Computed values

r2SCAN+rVV10 predicts that P63/mmc ZrNi3(10-11) on I4/mmm Sr2TiO4(110) (remark: this method failed a lab check: work of separation) has a work of separation of 1.91 J/m².
r2SCAN+rVV10 gives P63/mmc NiSb(10-10) on P42/mnm MoO2(100) a work of separation of 0.60 J/m², a shortest distance across of 2.08 Å and a contact potential of -1.56 eV.
r2SCAN+rVV10 predicts that cubic RuGe(100)/cubic RuSi(100) has a work of separation of 4.63 J/m², a shortest distance across of 2.37 Å and an interface dipole of -0.04 eV.
r2SCAN+rVV10 gives orthorhombic ScGe(010)/hexagonal WS₂(0001) (remark: this method failed a lab check: work of separation) a work of separation of 0.79 J/m².
r2SCAN+rVV10 predicts that orthorhombic PtSi(011)/trigonal SrMg₂N₂(101̄1) (remark: this method failed a lab check: work of separation) has a work of separation of 2.05 J/m².
r2SCAN+rVV10 predicts that tetragonal SrCu₂O₂(100)/foordite SnNb₂O₆(100) has a work of separation of 0.87 J/m², a shortest distance across of 1.89 Å and an interface dipole of -0.07 eV.
r2SCAN+rVV10 predicts that bcc Ta(110)/cubic TmMg(110) has a work of separation of 3.14 J/m², a shortest distance across of 3.00 Å and a contact potential of 1.16 eV.
r2SCAN+rVV10 gives tetragonal AgGaS₂(110)/monoclinic AsS₂(100) a work of separation of 0.42 J/m², a shortest distance across of 2.27 Å and an interface dipole of 0.47 eV.
r2SCAN+rVV10 gives α-MoGe₂(001)/6H SiC(0001)B (remark: this method failed a lab check: work of separation) a work of separation of 3.27 J/m².
r2SCAN+rVV10 predicts that I4/mmm SrGa4(112) on P42/m PdS(001) (remark: this method failed a lab check: work of separation) has a work of separation of 2.09 J/m².
r2SCAN+rVV10 predicts that AlB2-type YSi₂(101̄1)/L10 NbIr(100) has a work of separation of 4.09 J/m², a shortest distance across of 2.34 Å and a contact potential of -0.39 eV.
r2SCAN+rVV10 gives monoclinic Co₂Al₉(101)/trigonal Sc₂C(0001) a work of separation of 2.69 J/m², a shortest distance across of 2.41 Å and a contact potential of -0.10 eV.
r2SCAN+rVV10 gives monoclinic TaSe₃(001)/CsCl-type SmRh(110) a work of separation of 1.99 J/m², a shortest distance across of 2.43 Å and a contact potential of 2.24 eV.
r2SCAN+rVV10 gives bcc Mo(111)/trigonal Mg₄Ta₂O₉(0001) (remark: this method failed a lab check: work of separation) a work of separation of 1.41 J/m².
r2SCAN+rVV10 gives the interface between Sn(100) and TaC(110) a work of separation of 2.65 J/m², a work of adhesion (at most twice the metal's surface energy) of 1.19 J/m², a contact angle of 0 degrees and a spacing of 2.30 Å.
r2SCAN+rVV10 predicts that c-BN(110)/cubic C(110), fit 2 has a work of separation of 3.92 J/m², a shortest distance across of 1.54 Å and an interface dipole of -0.65 eV.
r2SCAN+rVV10 gives Cmcm MgTi2O5(001) on Pnma MoO3(100) a work of separation of 0.31 J/m², a shortest distance across of 2.16 Å and an interface dipole of -0.93 eV.
r2SCAN+rVV10 predicts that tetragonal CuInSe₂(101)/chalcopyrite MgGeAs₂(101), fit 2 has a work of separation of 0.90 J/m², a shortest distance across of 2.30 Å and an interface dipole of 0.31 eV.
r2SCAN+rVV10 gives Im-3m Fe(110) on Pm-3m RuAl(110) a work of separation of 5.24 J/m², a shortest distance across of 2.50 Å and a contact potential of -0.18 eV.
r2SCAN+rVV10 predicts that R3m Ga3PO7(11-20) on Immm CsS(010) has a work of separation of 1.01 J/m², a shortest distance across of 2.21 Å and an interface dipole of 0.75 eV.
r2SCAN+rVV10 predicts that orthorhombic NiSi(011)/orthorhombic LaRh(010) has a work of separation of 2.77 J/m², a shortest distance across of 2.37 Å and a contact potential of 1.90 eV.
r2SCAN+rVV10 predicts that tetragonal Nb₅Te₄(100)/cubic TiW(110) [bcc (110)] has a work of separation of 1.30 J/m², a shortest distance across of 2.66 Å and a contact potential of -0.53 eV.
r2SCAN+rVV10 gives tetragonal NdOBr(001)/cubic Lu₂O₃(110) a work of separation of 0.33 J/m², a shortest distance across of 3.10 Å and an interface dipole of -0.03 eV.
r2SCAN+rVV10 predicts that tetragonal AlInP₂(100) [zincblende (110)]/orthorhombic SrV₂O₆(001) has a work of separation of 0.97 J/m², a shortest distance across of 1.76 Å and an interface dipole of 0.60 eV.
r2SCAN+rVV10 predicts that monoclinic NbAs₂(001)/orthorhombic SrHfO₃(001) (remark: this method failed a lab check: work of separation) has a work of separation of 1.96 J/m².
r2SCAN+rVV10 gives CsCl-type YbPd(110)/cubic LaPb₃(110) a work of separation of 1.79 J/m², a shortest distance across of 2.72 Å and a contact potential of -0.70 eV.
r2SCAN+rVV10 gives tetragonal Si₃Ge(210) [diamond structure (310)]/tetragonal MnO₂(100) a work of separation of 2.55 J/m², a shortest distance across of 1.63 Å and an interface dipole of -2.00 eV.
r2SCAN+rVV10 predicts that Pm-3m YZn(100) on F-43m CdTe(110) (remark: this method failed a lab check: work of separation) has a work of separation of 1.85 J/m².
r2SCAN+rVV10 gives cubic TiRu(100)/rhombohedral AlF₃(011̄2) (remark: this method failed a lab check: work of separation) a work of separation of 1.26 J/m².
r2SCAN+rVV10 gives 4H SiC(112̄0)/orthorhombic InGaN₂(010) [wurtzite (10-10)] a work of separation of 2.75 J/m², a shortest distance across of 1.58 Å and an interface dipole of 0.74 eV.
r2SCAN+rVV10 gives tetragonal MoSi₂(001)/tetragonal Cu₂ZnSnSe₄(100) (remark: this method failed a lab check: work of separation) a work of separation of 1.37 J/m².
r2SCAN+rVV10 gives the interface between K(110) and MoSi-terminated Mo₃Si(001) a work of separation of 1.26 J/m², a work of adhesion (at most twice the metal's surface energy) of 0.26 J/m², a contact angle of 0 degrees and a spacing of 2.68 Å.